Computed values

## Bi2Sb4Se3Te6, nanosheet, +4% biaxial strain in its plane
r2SCAN results
IP: 5.5 eV